First-principles data

At the SG4 level, HgGaSbSe (R3m) shows an atomic volume of 28.6 Å^3/atom. According to GGA-PBEsol, the ruthenium palladium phosphide RuPdP (F4̄3m) has an atomic volume of 14.1 Å^3/atom. According to GGA-PBEsol, Cu₂HgSnS₂Te₂ (Fmm2) has an atomic volume of 25.0 Å^3/atom. According to GGA-PBEsol, Ge₃Sn₃S₄Se₂ (C2/m) has an atomic volume of 22.1 Å^3/atom. At the PBEsol+DMFT level, the iron iridium cobalt silicide Fe₄IrCoSi₂ (P4̄m2) shows a largest lasting magnetic moment of any d shell in the paramagnetic regime of 2.461 μB and a maximum instantaneous local moment of a d shell of 2.691 μB. According to HSE06+D3, C₁₆H₁₂Te₂ (P2₁/c) (remark: doubtful) has an average electron effective mass of 7.62 m₀. According to GGA-PBEsol, the indium bismuth sulfide In₂BiS₄ (Imma) (uniaxially strained by +1.5% along [010]) (remark: doubtful: the average over energy may be far from the value at the Fermi level itself, and can even change the other way) has an electronic DOS in a window of about ±0.4 eV centered on the Fermi energy of 0.256 states/eV per atom. At the HSE level, Ag₄SiGeS₆ (P1) (uniaxially strained by -2% along [100]) shows a calculated min. direct gap of 2.123 eV. At the GGA-PBEsol level, the lead cadmium sulfide PbCd₃S₄ (Cm) shows an average electron effective mass of 0.50 m₀. At the rev-vdW-DF2 level, Mn6SiC2F6 (P-31m) shows an electronic DOS in a window of about ±0.4 eV centered on the Fermi energy of 0.267 states/eV per atom, a spin polarisation of the electronic states near the Fermi level of -36.24 % and a largest atomic spin magnetic moment of 2.986 μB. According to MACE-MPA-0 (machine-learned potential), Co5Ni7 (Cmmm) has a ΔH_f of 0.00 eV atom⁻¹. According to GGA-PBEsol, Na₃VSSe₃ (R3m) has a static k value of 3.5.